PBEsol predicts that the (11-20) surface plane of Hf2ZrC2N in P3m1 (6.5 Å thick layer) has a workfunction of 3.31 eV. LDA predicts that the (010) surface of Nb5Mo in Cmmm (13.7 Å film) has a workfunction of 4.35 eV. PBEsol predicts that the (100) surface plane of Sc2Ge in P4/nmm (10.1 Å thick layer) has a workfunction of 3.28 eV. HSE06 predicts that a thin film exposing the (311) face of IrSn2 (with a thickness of about 8 Å) has a workfunction of 4.62 eV. SOGGA predicts that the (10-10) surface plane of Mo3Co3Al2 in R32 (6.0 Å thick layer) has a workfunction of 4.56 eV. r2SCAN predicts that the (110) surface plane of Mg3Sc4Rh in P4/mmm (11.5 Å thick layer) (remark: doubtful: the cells may be in different spin or electronic states, so their differences needn't come from the stated change) has a workfunction of 3.52 eV. PBEsol predicts that the (110) surface plane of LaGa4Al in Cmcm (8.6 Å thick layer) has a workfunction of 3.37 eV. PBEsol gives the (110) surface plane of VPd3Cu2 in P4/mmm (11.6 Å thick layer) a workfunction of 4.88 eV. GAM gives the (11-20) surface of LaIrZn in P-6m2 (8.6 Å film) a workfunction of 3.44 eV. HSE12s gives the (10-11) surface plane of hexagonal titanium diboride (8.1 Å thick layer) a workfunction of 4.60 eV. Measurements on TiB2 (P6/mmm) find a work function of 3.88 eV (thermionic constant term, thermionic emission). HISS gives the (001) surface plane of YPt2Ge in Pnma (8.3 Å thick layer) a workfunction of 3.77 eV. r2SCAN+D3(BJ) predicts that the (10-10) surface plane of TiV2 in P6_3/mmc (4.3 Å thick layer) has a workfunction of 4.00 eV. PBEsol gives the (100) surface plane of NbRu3 in I4/mmm (5.8 Å thick layer) a workfunction of 4.66 eV. HSE12 predicts that a thin film exposing the (110) face of Zr3Fe2Rh (approximately 9 Å thick, {110} in cubic notation, with cobalt replacing the outermost iron) (remark: doubtful) has a workfunction of 3.89 eV. WC gives the (11-20) surface plane of RuNi2Cu2 in R-3m (8.9 Å thick layer) a workfunction of 4.37 eV. PBEsol predicts that a thin film exposing the (100) face of CaCuP2 (~10 Å thick, indexed on the ordered crystal's axes, outermost Ca replaced by Y) has a workfunction of 4.29 eV.